Computed values

Q: What does r²SCAN+rVV10 give for Ta single atom on defective free-standing 1H-WS2 monolayer with one missing W atom (remark: not checked against measurements; the atom falls into the opening, which then holds it; leaving the opening costs more)?
A: The barrier to pass through the sheet from where it lands is 0.00 eV.

Q: What does RPBE on r²SCAN+rVV10 geometries give for one Sb atom on free-standing graphene with a four-atom hole (one C and its three neighbours) whose 6 rim atoms each carry one H (remark: not checked against measurements)?
A: The barrier to pass through the sheet from where it lands is 0.89 eV and the barrier to pass through the sheet from its deepest site is 1.42 eV.

Task: estimate the HSE06+rVV10 on r²SCAN+rVV10 geometries result for one Ag atom on free-standing monolayer 1T-SnS2 with one S vacancy in the upper face (remark: not checked against measurements).
Answer: barrier to pass through the sheet from where it lands (from above) 1.29 eV and barrier to pass through the sheet from where it lands (from below) 1.36 eV

Q: What does r²SCAN+rVV10 give for one W atom on free-standing graphene with a six-atom hole (one ring) whose 6 rim atoms each carry one F (remark: not checked against measurements; a trap on the path costs more to leave; the highest hop lies on one face, not in the crossing; assumes that the spin changes freely)?
A: The barrier to pass through the sheet from where it lands is 1.67 eV.

Task: estimate the rev-vdW-DF2 on r²SCAN+rVV10 geometries result for one Au atom on suspended single-layer 1H-MoSe2 with two adjacent Se2 double vacancies, each an empty column (remark: not checked against measurements).
Answer: barrier to pass through the sheet from where it lands 2.07 eV

Q: What does RPBE on r²SCAN+rVV10 geometries give for isolated Cu atom on defective free-standing ML 1H-MoS2 (one V_S, upper S sublayer) (remark: not checked against measurements)?
A: The barrier to pass through the sheet from where it lands (from above) is 5.24 eV and the barrier to pass through the sheet from where it lands (from below) is 4.23 eV.

Task: estimate the rev-vdW-DF2 on r²SCAN+rVV10 geometries result for isolated Bi atom on defective free-standing ML 1H-WSe2 (one V_Se, upper Se sublayer) (remark: not checked against measurements).
Answer: barrier to pass through the sheet from where it lands (from above) 7.41 eV and barrier to pass through the sheet from where it lands (from below) 4.74 eV

Q: What does RPBE on r²SCAN+rVV10 geometries give for single Fe atom on suspended monolayer h-BN with a six-atom nanopore (one ring missing), 6 rim atoms each saturated by one H (remark: not checked against measurements; a lower path may be missing; assumes that the spin changes freely)?
A: The barrier to pass through the sheet from where it lands is 0.60 eV.

Q: What does r²SCAN+rVV10 give for one K atom on free-standing monolayer InSe with one Se vacancy in the upper face (remark: not checked against measurements)?
A: The barrier to pass through the sheet from where it lands (from above) is 3.13 eV and the barrier to pass through the sheet from where it lands (from below) is 3.35 eV.

Task: estimate the HSE06+rVV10 on r²SCAN+rVV10 geometries result for one Sn atom on free-standing monolayer 1H-MoS2 with a 21.8° tilt boundary of pentagons and heptagons, with Mo-Mo bonds (remark: not checked against measurements).
Answer: barrier to pass through the sheet from where it lands 2.53 eV

Q: What does rev-vdW-DF2 on r²SCAN+rVV10 geometries give for single Zn atom on a freestanding 1L graphene sheet with no defects (remark: not checked against measurements)?
A: The barrier to pass through the sheet from where it lands is 10.36 eV.

Task: estimate the RPBE on r²SCAN+rVV10 geometries result for one Nb atom on suspended single-layer 1H-WS2 with two adjacent S2 double vacancies, each an empty column (remark: not checked against measurements; leaving the opening costs more).
Answer: barrier to pass through the sheet from where it lands 2.83 eV

Task: estimate the rev-vdW-DF2 on r²SCAN+rVV10 geometries result for one antimony atom on an unsupported 1H-WSe2 monolayer with two neighbouring selenium vacancies on the upper side (remark: not checked against measurements).
Answer: barrier to pass through the sheet from where it lands (from above) 5.63 eV and barrier to pass through the sheet from where it lands (from below) 2.47 eV

Q: What does rev-vdW-DF2 on r²SCAN+rVV10 geometries give for Sb on pristine free-standing 1L h-BN (single atom) (remark: not checked against measurements; assumes that the spin changes freely)?
A: The barrier to pass through the sheet from where it lands is 9.30 eV.

Q: What does r²SCAN+rVV10 give for one Ag atom on free-standing single-layer trigonal-prismatic (1H) MoS2 with one top-face S vacancy, at 2% biaxial tensile strain (remark: not checked against measurements)?
A: The barrier to pass through the sheet from where it lands (from above) is 4.99 eV and the barrier to pass through the sheet from where it lands (from below) is 3.57 eV.

Q: What does r²SCAN+rVV10 give for one Na atom on free-standing pristine monolayer GaSe (remark: not checked against measurements)?
A: The barrier to pass through the sheet from where it lands is 1.54 eV.